First-principles data

| Crystal | Symmetry | System | Method | Result |
|---|---|---|---|---|
| CdSn3S4 | R-3m | cell parameters taken from CdSn3Se4 | r2SCAN | average nearest-neighbor distance ⟨d_NN⟩ 2.954 Å; average S-site bond length (6 nearest neighbors) 2.973 Å |
| NiTlSe | C2/m | cell parameters taken from PtTlSe | r2SCAN | average nearest-neighbor distance ⟨d_NN⟩ 2.475 Å; average distance from the Ni site to the atoms in its nearest-neighbour shell 2.373 Å |